Simulation summary

## fluorinated wurtzite ZnO(10-10), with 11.9 F per nm², surface Zn atom (bonded to 2 O and F, and to 2 Cl of the adsorbate; 1.5 Å below the adsorbate-free surface's top heavy atom) beside reacted ZrCl4 (split into Cl3F2Zr (with F2 from the slab, on O and Zn) and Cl (on Zn)), coverage 0.75 per nm²
r2SCAN ΔSCF on r2SCAN+rVV10 geometries results
remark: its lab check passed, but had no case like this; the surface is metastable, as it has a lower form; other products may be lower
XPS chemical shift of Zn 2p3/2 from the substrate component: 1.00 eV
Zn 2p3/2 CLS in the initial-state approximation, relative to the substrate peak: 0.69 eV
final-state (screening) contribution to the Zn 2p3/2 binding energy shift from the substrate line: 0.31 eV